Q: What does HSE06-D3(BJ)//r2SCAN+rVV10 give for the reaction O-H* + MoOCl4 → O-MoOCl3* + HCl at a full inhibitor layer of trimethoxy(propyl)silane (bound by Si(nPr)(OMe)3 + H* → SiC5H13O2* + CH4O; 2.8 per nm²), less one molecule per cell, on a-SiO₂ with an OH site density of 4.1 sites/nm² (simulation cell cross-section 1.45 nm²) (remark: not checked against measurements; one patch of a glass that a learned potential made; the slab has a lower form)?
A: The transition-state energy (relative to the separated reactants) is -0.24 eV, the activation barrier (from the adsorbed state) is 0.85 eV, the shift of the transition-state energy by the inhibitor (inhibited less uninhibited surface, each at its best site) is 0.17 eV, the reaction energy (from the separated reactants to the adsorbed products) is -0.59 eV and the reaction energy (from the separated reactants to the separated products) is 0.02 eV.

Task: estimate the r2SCAN+rVV10 result for the reaction MoO2Cl2 → MoO2Cl* + Cl* (dissociative adsorption) on bare Cu(111) (0.88 nm² cell) (remark: this method missed its lab check on barriers; a barrierless path may exist; a higher saddle may lie on the way; the saddle covers only a later part of the step).
Answer: activation barrier (from the start of the path) 0.37 eV, transition-state energy (relative to the separated reactants) -1.44 eV, reverse barrier 0.39 eV and overall barrier (largest rise from any state to a later one) 0.37 eV

Q: What does optB88-vdW//rev-vdW-DF2 give for TiCpCl2 adsorbed on Si-terminated C49-TiSi2(021) (axes a < c < b) (remark: the same calculation in rev-vdW-DF2 missed its lab check; the surface itself rearranges)?
A: The formation energy (against Ti(s), CH4(g), HCl(g) and H2(g)) is -0.01 eV.

Q: What does r²SCAN give for Gd on Y's site in rhombohedral YOF (R-3m) (remark: this charge state isn't settled)?
A: The distance from the Gd atom to its nearest neighbour, F (charge +2) is 2.17 Å, the displacement of the Gd atom from the lattice site (charge +2) is 0.22 Å, the distance from the Gd atom to its nearest neighbour, O (charge +1) is 2.27 Å and the displacement of the Gd atom from the lattice site (charge +1) is 0.01 Å.